[WF4(H2O)2] in aqueous solution (octahedral structure, 2S + 1 = 3) was studied in B3LYP-D4/C-PCM with no outer waters, where its bond distance between W and F equals 1.950 Å and its W–OH2 bond length equals 2.155 Å.